HfSeH₂ (Pmn2₁) was studied in HSE06 hybrid DFT, where its calculated Eg equals 0.6 eV.
SnInCu₆ (P6̄m2) was studied in DFT (PBEsol), where its E_form equals 0.0 eV per atom.
Within HSE06 hybrid DFT, HgZnCdSe3 (Cc) (-2% uniaxial strain along [010]) is found to have a cell parameter a of 7.406 angstrom, a cell length b of 12.51 angstrom, a cell parameter along the c axis of 7.395 angstrom, a ρ of 6.348 g/cm^3, an average nearest-neighbour interatomic distance of 2.529 angstrom and a min. Zn–1NN distance of 2.462 angstrom.
Within r2SCAN meta-GGA, TlHg₂LiTe₂Se₂ (C2) (remark: without LO-TO splitting) is found to have a highest Γ-point phonon frequency of 353 cm^-1.
Within DFT-LDA, ZnCu₂Au (Pmmm) is found to have a calculated Eg of 0.0 eV.
Within PBEsol+DMFT, L12 NiPt₃ (Pm3̄m) is found to have a maximum PM-phase persistent d-shell moment of 0.478 μB, a largest instantaneous d-shell moment m_inst of 1.075 μB and a quasiparticle mass enhancement 1/Z of 1.743.
Within DFT-LDA, AsSeCl (P63mc) (remark: without LO-TO splitting) is found to have a highest Γ-point phonon frequency of 294 cm^-1.
VS₂ (R3m) (-1.2% uniaxial strain along [1-100]) was studied in r²SCAN+D3(BJ), where its density of states within about 0.2 eV of the Fermi energy equals 0.227 states/eV per atom, its mean magnitude of the group velocity on the Fermi surface equals 1.503 10⁵ m/s, its electron spin polarization in an energy window around EF equals -71.09 %, its largest local magnetic moment (spin contribution) equals 0.945 μB, its total energy per atom referenced to zero strain equals 1.311 meV per atom and its applied uniaxial stress (σ > 0 for tension) equals -2.021 GPa.
Within DFT (PBEsol), L12 Pt₃Ti (Pm3̄m) (on the lattice of HfPt3) is found to have a calculated Eg of 0.0 eV.
TaZrSi (P6̄2m) was studied in MACE-MPA-0 (machine-learned potential), where its bulk elastic modulus equals 179 GPa.
GeP (C2/m) was studied in HSE06+D3(BJ), where its density of states within about 0.4 eV of the Fermi energy equals 0.033 states/eV per atom and its ω_max(Γ) of the simulation cell equals 398.3 cm^-1.
B2 AlCo (Pm3̄m) (+3.6% shear strain between [110] and [001]) was studied in DFT (PBEsol) (remark: without LO-TO splitting), where its highest Γ-point phonon frequency equals 367 cm^-1.
HgBe₃Te₄ (P4̄3m) was studied in MACE-MPA-0 (machine-learned potential), where its cell volume per atom equals 26 Å³/atom.
Within DFT (PBEsol), KTe (Pbam) is found to have a min. optical phonon freq. at Γ (imag. as negative) of 16.49 cm^-1.
Within r²SCAN+D3(BJ)-ATM, Sc₂Mg₂S₂Se₃ (P3̄m1) is found to have an effective mass of electrons of 3.91 m_e.
Ni₂ZnCa₂ (Immm) (+1.6% biaxial strain in the (100) plane, other dimensions held) was studied in HSE06 hybrid DFT, where its calculated Eg equals 0.0 eV.
Within DFT-LDA, YAgSi (P-62m) is found to have an E_form of -0.7 eV per atom.
In₄SSe₃Te₂ (R3m) was studied in HISS, where its calculated Eg equals 0.0 eV.
Within r2SCAN meta-GGA, TlNiCoMn (F4̄3m) (on the lattice of MnCoNiSn) is found to have a magnetic moment of 1.3 μ_B/atom.
Within HSEsol, Rb₃CsSe₂ (P4̄m2) is found to have an effective mass of electrons of 0.33 m_e.
Within MS0, Sr3SnSe4 (Pm-3m) (remark: doubtful: the cell and its end members may not have kept one structure) is found to have a ΔE_mix vs. Fm3̄m SnSe and Fm3̄m SrSe of 10.45 meV per atom.
Ir5Pt (Cmmm) (+1% biaxial strain in the (001) plane) was studied in HSE12s, where its density of states within about 0.2 eV of the Fermi energy equals 0.806 states/eV per atom, its total energy per atom referenced to zero strain equals 5.538 meV per atom and its average in-plane stress (tensile positive) equals 6.201 GPa.
Within DFT-LDA, Al₄AsS₃ (I4/mmm) is found to have a min. optical phonon freq. at Γ (imag. as negative) of 96.87 cm^-1.
FeMnSi₈ (Cmmm) was studied in r2SCAN meta-GGA (remark: doubtful), where its min. optical phonon freq. at Γ (imag. as negative) equals -74.26 cm^-1.